DFT results

* gaseous PbC9H25NOSi2 in the saturated vapor over solid Pb2(hmds)2(OiPr)2, molecular crystal, space group P-1, 1 formula unit per primitive cell: r2SCAN+rVV10//rev-vdW-DF2 (remark: the same calculation in rev-vdW-DF2 missed its lab check on differences between like compounds; melting and decomposition are ignored) molar fraction at a saturation vapour pressure of 1 Torr 0.015
* gaseous InC7H16N in the saturated vapor over solid In2(C5H10N)2(Me)4 (C5H10N has SMILES [NH-]C1CCCC1), molecular crystal, space group P21, hypothetical packing copied from the Al analogue: r2SCAN-D4//rev-vdW-DF2 (remark: the same calculation in rev-vdW-DF2 missed its lab check on differences between like compounds; melting and decomposition are ignored; this method overstates metal-organics' vapor pressures, on average over tenfold; the real compound may be bridged, and far less volatile) molar fraction at a saturation vapour pressure of 1 Torr 5.3e-09
* gaseous Yb2(C5H5)4(NH2)2 in the saturated vapor over solid Yb2(C5H5)4(NH2)2, molecular crystal, space group I222: r2SCAN+rVV10//rev-vdW-DF2 (remark: the same calculation in rev-vdW-DF2 missed its lab check on differences between like compounds; melting and decomposition are ignored) molar fraction at a saturation vapour pressure of 1 Torr 1
* gaseous GaC12H33OSi3 in the saturated vapor over solid Ga2(C4H11OSi)2(CH2SiMe3)4 (C4H11OSi has SMILES C[Si](C)(C)C[O-], CH2SiMe3 has SMILES C[Si](C)(C)[CH2-]), molecular crystal, space group P-1, 2 formula units per primitive cell: PBE0-D4//rev-vdW-DF2 (remark: the same calculation in rev-vdW-DF2 missed its lab check on differences between like compounds; melting and decomposition are ignored; this method overstates metal-organics' vapor pressures, on average over tenfold) molar fraction at a saturation vapour pressure of 1 Torr 8.2e-05